Computed values

Zr4O (Pm-3m) was studied in HSE, where its ΔH_f equals -1.13 eV per atom. Within r2SCAN+rVV10, Ni2Ag3 (R-3m) is found to have a ΔH_f of 0.28 eV per atom. Within HSE, ordered Zn0.5Cd1.5As2O7 (C2) is found to have a ΔH_f of -1.34 eV per atom. Within WC, InYAl4 (P-3m1) (remark: doubtful: it includes the strain energy of another functional's geometry) is found to have a ΔH_f of -0.23 eV per atom. Within LDA, Hg2SnSiAs4 (I-4) is found to have a ΔH_f of 0.00 eV per atom. Ge2N2O (I4/mmm) was studied in SevenNet-l3i5 (machine-learned potential), where its ΔH_f equals -0.33 eV per atom. Within GGA-PBEsol, RbMgP (P4/nmm) is found to have a ΔH_f of -0.64 eV per atom. Within r2SCAN+D4, In5P2Sb3 (Imm2) is found to have a ΔH_f of -0.25 eV per atom. TlSbTe2 (R3m) was studied in GGA-PBEsol, where its ΔH_f equals -0.18 eV per atom. W2P3 (P-6m2) was studied in LDA (remark: doubtful: it includes the strain energy of another functional's geometry), where its ΔH_f equals -0.44 eV per atom. ordered MgZn0.25Cd0.75Al (P-43m) was studied in r2SCAN+SOC, where its ΔH_f equals 0.06 eV per atom. Within AM05, InSbS3 (Pnma) (remark: doubtful: it includes the strain energy of another functional's geometry) is found to have a ΔH_f of -0.38 eV per atom. Within SCAN, CoPdSi (F-43m) is found to have a ΔH_f of -0.39 eV per atom. Within r²SCAN, SrTe (P6_3/mmc) is found to have a ΔH_f of -1.98 eV per atom. Within HSE, Ba4Cd2BiAsSb2 (Pm) is found to have a ΔH_f of -0.96 eV per atom. MoAuSe4 (P2/m) was studied in GGA-PBEsol, where its ΔH_f equals -0.18 eV per atom.